Calculated properties

Formula; Symmetry; Case; Functional; Remark; Result
monoclinic Ti3SnO8; P2, monoclinic; -; Boltzmann equation in the hybrid HSE06; -; "proportion of κ_lat carried by interband phonon tunnelling at room temperature in HSE06 8.57 %; highest-to-lowest directional ratio of lattice thermal conductivity κl at room temperature obtained by solving the BTE with HSE06 1.69; κL along the lowest-κ direction at room temperature (HSE06, BTE) 5.37 W/(m·K); HSE06 average phonon linewidth-to-frequency ratio at room temperature 2.3 %; direction-averaged lattice thermal conductivity κ_lat at room temperature from the HSE06 phonon BTE 7.43 W/(m·K)"
Ga3AlO6; R-3; -; DFT-r2SCAN; -; magnetization M 0.00 Bohr magnetons per atom
trigonal Fe5Sn; P-3m1, trigonal; -; DFT-r2SCAN; -; "largest atomic magnetic moment 2.87 μ_B; μ_0M_s 1.93 T; unsigned degree of spin polarisation at EF 35 %; min(E_non-FM) − EFM 70 meV per magnetic atom"
tetragonal AgGa2AsTe2; I-4m2, tetragonal; -; DFT-HSE06; -; calculated minimum direct band gap 0.73 eV
Ta4GaC2; Cmcm; -; the bands' velocities (r²SCAN, with PBEsol's spin-orbit correction); -; plasma frequency (r2SCAN, with any SOC correction) 3.04 eV
TbMg; Fd-3m; -; r²SCAN, with independent particles; -; "k_film(193 nm) 1.72; n (film, λ = 193 nm) 0.61"
Te5O4F22; I41/a; -; DFT-HSE06; -; calculated band gap Eg 5.38 eV
monoclinic Ga2Se5; C2/m, monoclinic; -; G0W0 from r²SCAN (with r²SCAN's spin-orbit coupling added); -; "calculated min. direct gap (G0W0, incl. SOC) 2.34 eV; calculated difference between the direct and fundamental band gaps (G0W0+SOC) 0.37 eV"
trigonal barium zinc oxide; P3121, trigonal; (02-21) surface; DFT-r2SCAN; -; E_surf 0.91 J m⁻²
orthorhombic CaCd2Se3; Imm2, orthorhombic; -; strained cells' levels (r²SCAN, without spin-orbit coupling); -; deformation potential constant for holes 1.7 eV
Zr6NiBi2; P-62m; -; DFT-r2SCAN; -; "G-modulus 60 GPa; elastic modulus (E) 154 GPa"
tetragonal Fe4Ni15Ge; P4/mmm, tetragonal; -; r²SCAN+DMFT at 600 K with a fixed double counting, paramagnetic, with an assumed rate for phonons; sensitive to the assumed scattering; DMFT Seebeck coefficient at 600 K 24.4 μV K⁻¹
orthorhombic CuPS; Pnma, orthorhombic; (100) surface; r²SCAN+rVV10; -; WF 4.40 eV
tetragonal VRu4Ga3; I4/mmm, tetragonal; -; phonons alone in r²SCAN, at 300 K; -; "conduction-electron mean free path at room temperature calculated with r2SCAN plus any correction for spin-orbit interaction 6.6 nm; ρph(300 K) from r2SCAN with any SOC correction 19.93 μΩ cm"
tetragonal tungsten digermanide; I4/mmm, tetragonal; -; DFT-r2SCAN; -; "lowest Grüneisen coefficient of Brillouin-zone-centre vibrations with frequencies exceeding 50 cm⁻¹ 1.48; Grüneisen constant of the highest-wavenumber vibration at the Brillouin zone centre 1.48; slope of wavenumber versus pressure for the highest mode at the Brillouin zone centre 2.18 cm⁻¹ per GPa; highest Γ-point phonon frequency without LO–TO splitting 271 cm^-1; pressure-induced shift rate of the highest-frequency Raman peak 2.18 cm⁻¹ per GPa; bulk modulus B under hydrostatic conditions 185 GPa"
monoclinic Cr2O3(PO4); P21, monoclinic; -; r²SCAN+U; -; "volumetric mass density 3.02 g/cm3; energy relative to the most stable decomposition products 32 meV per atom"
SrMg2N2; P-3m1; -; r²SCANh; -; static dielectric constant 15.2
tetragonal Ba10Bi4O3; I4/mmm, tetragonal; -; DFT-r2SCAN; -; "volumetric mass density 6.38 g/cm3; energy relative to the most stable decomposition products 36 meV per atom; crystal binding energy relative to isolated atoms 3.93 eV/atom; electronic density of states at the Fermi level N(EF) 0.45 per eV per atom"
tetragonal CaRhBi2; P4/nmm, tetragonal; -; DFT-r2SCAN; -; formation energy per atom -0.55 eV/atom
monoclinic Ag2CdSiTe2Se2; C2, monoclinic; (120) surface; r²SCAN+rVV10; -; E_surf 0.45 J m⁻²
orthorhombic arsenic(III) selenide; Pnma, orthorhombic; -; strained cells' levels (r²SCAN, without spin-orbit coupling); -; deformation potential constant E1 for electrons 2.6 eV
Li3Zn3Ti6O16; P21; -; DFT-HSE06; -; average volume per atom 10.5 Å^3/atom
monoclinic Li5InS4; P21/m, monoclinic; -; r²SCAN+rVV10; -; bulk modulus 38 GPa
Na3TeF; Pm-3m; -; DFT-HSE06; -; calculated band gap Eg 3.28 eV